DFT results

[HSE06] Ba6RuPtPd8Au8 (space group P2): volume = 21.5 Å³/atom